Calculated properties

Q: What does PET-OMat-S (machine-learned potential) give for La₃ScSb₅ in P6₃/mcm, hexagonal?
A: The incompressibility is 59 GPa.

Q: What does MACE-MPA-0 (machine-learned potential) give for Nb₂PbO₆ in C2/c, monoclinic?
A: The incompressibility is 82 GPa.

Task: estimate the PBEsol+D3(BJ) result for MgZnSe2 in P-6m2.
Answer: incompressibility 62 GPa

Q: What does MACE-MPA-0 (machine-learned potential) give for PaAsSe in P4/nmm, tetragonal?
A: The incompressibility is 94 GPa.

Task: estimate the DFT-PBEsol result for TaVO₄ in Pmc2₁, orthorhombic.
Answer: incompressibility 88 GPa

Q: What does DFT-PBEsol give for LaAu₂Zn₂ in I4/mmm, tetragonal?
A: The incompressibility is 97 GPa.

Q: What does hybrid DFT (HSE06) give for RbKZnS in F-43m?
A: The incompressibility is 18 GPa.

Task: estimate the SevenNet-l3i5 (machine-learned potential) result for Na₃Tl₃Ga₂N₆ in P6̄, hexagonal.
Answer: incompressibility 57 GPa

Task: estimate the DFT (r2SCAN) result for CsRbBa₂P₂ in P4̄m2, tetragonal.
Answer: incompressibility 23 GPa

Task: estimate the PET-OMat-S (machine-learned potential) result for delta-Pd₂Al₃.
Answer: incompressibility 126 GPa

Task: estimate the DFT-PBEsol result for NaHTe in P2₁/m, monoclinic.
Answer: incompressibility 16 GPa

Task: estimate the DFT-PBEsol result for K3TeF in Pm-3m.
Answer: incompressibility 23 GPa

Task: estimate the DFT (r2SCAN) result for Pt₃Ag₅ in Cmmm, orthorhombic.
Answer: incompressibility 151 GPa

Q: What does DFT-PBEsol give for Rb2AgLuF6 in Fm-3m?
A: The incompressibility is 47 GPa.

Q: What does MACE-MPA-0 (machine-learned potential) give for Ta₂P₂SO in P1̄, triclinic?
A: The incompressibility is 136 GPa.

Task: estimate the hybrid DFT (HSE06) result for Ca2TaPt4Si3 in P-4m2.
Answer: incompressibility 147 GPa

Q: What does PET-MAD-S 1.6 (machine-learned potential) give for Pb₃MgS₄ in P4/mmm, tetragonal?
A: The incompressibility is 57 GPa.

Task: estimate the EAM (force field) result for Pt₂Cu₇ in Immm, orthorhombic.
Answer: incompressibility 133 GPa

Task: estimate the vdW-DF2 result for LiSbS in P2₁/m, monoclinic.
Answer: incompressibility 25 GPa

Task: estimate the PET-OMat-S (machine-learned potential) result for Fe₄Co₂PtNi₃ in Amm2, orthorhombic.
Answer: incompressibility 155 GPa

Task: estimate the SevenNet-0 (machine-learned potential) result for CrFe₂Al in F4̄3m, cubic.
Answer: incompressibility 129 GPa

Task: estimate the DFT-PBEsol result for Co₄AgNi in P6̄m2, hexagonal.
Answer: incompressibility 200 GPa

Q: What does DFT-PBEsol give for Heusler TiRu₂Ga in Fm3̄m, cubic?
A: The incompressibility is 236 GPa.

Q: What does HSE12s give for KHgF3 in Pm-3m?
A: The incompressibility is 60 GPa.

Q: What does SevenNet-l3i5 (machine-learned potential) give for Ca₂In₃MnS₈ in R3̄m, rhombohedral?
A: The incompressibility is 56 GPa.

Q: What does DFT-PBEsol give for LaIr₂Ga₂ in I4/mmm, tetragonal?
A: The incompressibility is 135 GPa.

Q: What does DFT-PBEsol give for Ca₂PdAu₃Cd₂ in P3m1, trigonal?
A: The incompressibility is 81 GPa.

Q: What does PET-MAD-S 1.6 (machine-learned potential) give for MgHg₃SeTe₃ in P3m1, trigonal?
A: The incompressibility is 39 GPa.

Q: What does DFT-PBEsol give for L12 Fe₃Ge?
A: The incompressibility is 211 GPa.

Task: estimate the DFT-PBEsol result for Au3Cu in I4/mmm.
Answer: incompressibility 173 GPa

Task: estimate the PET-OMAD-S (machine-learned potential) result for PtPdSi in Pnma, orthorhombic.
Answer: incompressibility 205 GPa

Task: estimate the PET-OMAD-S (machine-learned potential) result for SnSTe in F4̄3m, cubic.
Answer: incompressibility 38 GPa